DFT results

With r2SCAN, we obtain for Yb2Ni21B6 in Fm-3m an unscreened plasma frequency of 2.46 eV, an rms Fermi velocity ⟨v_F²⟩^(1/2) of 1.61 ×10⁵ m/s, a product of resistivity and mean free path of 20.3 ×10⁻¹⁶ Ω m² and a transport spin polarisation of 60 %.